{"compound": "monoclinic Ca₄ClF₇", "space_group": "Pm, monoclinic", "method": "DFT (r2SCAN)", "average bond length from F to its 3 closest atoms [Å]": 2.324, "average bond length from Cl to its 3 closest atoms [Å]": 2.771}